## AgIrNd₂ (space group P2₁/m)
PBEsol results
remark: 4f moments left out
total magnetic moment per atom: 0.0 Bohr magnetons per atom